Task: estimate the DFT-r2SCAN result for the Hf-Ru-Zn compound Hf₅Ru₆Zn (No. 71).
Answer: lightness in the CIE L*a*b* color space 75, CIE a* 2, b* value 2 and CIELAB chroma C* 2